Simulation summary

At the DFT (LDA) level, the (11-20) surface of BaHfP2 (R-3m) (9.7 Å film) (remark: doubtful: it includes the strain energy of another functional's geometry) shows a surface energy per unit area of 1.1 J/m2.

At the r²SCAN+D4 level, the (1 1 0) face of Ga2ZnBa8 (#12) (11.0 Å thin film) shows a surface energy per unit area of 0.5 J/m2.

According to HSEsol, the (100) surface of Ba2TaS2Se2 (I4/mmm) (4.8 Å film) (remark: doubtful: it includes the strain energy of another functional's geometry) has a surface energy per unit area of 0.5 J/m2.

According to hybrid DFT (HSE06), the (0 1 0) face of Bi3La7N2 (#65) (12.7 Å thin film) (remark: doubtful: it includes the strain energy of another functional's geometry) has a surface energy per unit area of 0.2 J/m2.

At the DFT-PBEsol level, the (1 0 1) face of Zn4Ag4Ba (#87) (8.1 Å thin film) (remark: doubtful: the cell, or its vacuum, may be too small for this result) shows a surface energy per unit area of 0.9 J/m2.

At the DFT (r2SCAN) level, the (10-10) surface of ScHf2Rh4Zn (R-3m) (3.9 Å film) shows a surface energy per unit area of 2.1 J/m2.

At the r²SCAN+SOC level, the (1 1 0) face of Al5PtIr4 (#123) (8.3 Å thin film) (remark: doubtful: it includes the strain energy of another functional's geometry) shows a surface energy per unit area of 2.1 J/m2.

According to hybrid DFT (HSE06), the (0 1 0) face of Au3Pd4 (#71) (9.9 Å thin film) (remark: doubtful: it includes the strain energy of another functional's geometry) has a surface energy per unit area of 1.3 J/m2.

At the DFT-PBEsol level, the (1 0 0) face of Mn2ErGe2 (#139) (7.8 Å thin film) shows a surface energy per unit area of 1.8 J/m2.

According to vdW-DF3-opt1, the (0 0 1) face of Ba2Si (#62) (10.0 Å thin film) has a surface energy per unit area of 0.5 J/m2.

According to DFT (r2SCAN), the (1 1 0) face of Nb2Ta4C5 (#12) (9.0 Å thin film) has a surface energy per unit area of 3.0 J/m2.

At the optPBE-vdW level, the (1 1 0) face of Al5Pt4Rh (#83) (19.1 Å thin film) (remark: doubtful: it includes the strain energy of another functional's geometry) shows a surface energy per unit area of 1.6 J/m2.

At the DFT-PBEsol level, the (11-20) face of HgAsP (#160) (3.5 Å thin film) shows a surface energy per unit area of 0.4 J/m2.

At the PET-OMAD-S (machine-learned potential) level, the (010) surface of ZrIrGa2 (Cmcm) (9.7 Å film) shows a surface energy per unit area of 1.5 J/m2.

According to DFT (LDA), the (11-20) face of InCu2Ba (#166) (9.0 Å thin film) (remark: doubtful: it includes the strain energy of another functional's geometry) has a surface energy per unit area of 0.9 J/m2.

At the DFT (r2SCAN) level, the (1 0 0) face of AgAu4Pd4 (#139) (8.4 Å thin film) shows a surface energy per unit area of 1.5 J/m2.

At the DFT (r2SCAN) level, the (11-20) surface of CaCuSb (P63/mmc) (6.6 Å film) shows a surface energy per unit area of 1.0 J/m2.

At the PET-MAD-S 1.6 (machine-learned potential) level, the (11-20) face of ordered Cd0.6Zn0.4Se0.2Te0.8 (#160) (6.6 Å thin film) shows a surface energy per unit area of 0.3 J/m2.

At the DFT (LDA) level, the (1 0 0) face of NiSi (#59) (7.4 Å thin film) (remark: doubtful: it includes the strain energy of another functional's geometry) shows a surface energy per unit area of 2.1 J/m2.

At the GAM level, the (11-20) face of ordered Zr0.5Ti0.5B2 (#191) (9.3 Å thin film) (remark: doubtful: it includes the strain energy of another functional's geometry) shows a surface energy per unit area of 4.4 J/m2.

According to vdW-DF-C09, the (1 0 0) face of In3La5 (#140) (12.7 Å thin film) (remark: doubtful: it includes the strain energy of another functional's geometry) has a surface energy per unit area of 1.2 J/m2.

At the r²SCAN+rVV10 level, the (1 0 0) face of Cu2AgNi (#139) (7.5 Å thin film) shows a surface energy per unit area of 1.9 J/m2.

At the DFT (LDA) level, the (1 0 0) face of AlBAs2 (#115) (16.4 Å thin film) (remark: doubtful: it includes the strain energy of another functional's geometry) shows a surface energy per unit area of 1.0 J/m2.

According to MACE-MPA-0 (machine-learned potential), the (100) surface of La5CoAu2 (Pbam) (9.0 Å film) has a surface energy per unit area of 0.5 J/m2.